compound	symmetry	system	method	specific surface energy [J/m²]
Ca2CuO2Cl	No. 166	(10-17) face	r2SCAN+rVV10	0.84